Computed values

Within r2SCAN meta-GGA, Mo2WSnO8 [Cm, monoclinic] (temperature: 300, carriers: electrons, doping: 19) is found to have a ratio of the best axis's peak power factor with electrons at 300 K by AMSET to the worst axis's at that doping of 9.7, a peak figure of merit with electrons at 300 K for an assumed lattice of 0.27, an electrons' deformation potential of 0.9 eV, an electronic permittivity, as AMSET was given it of 7.0, a static permittivity, as AMSET was given it of 14.7 and a polar phonon's effective energy of 59 meV.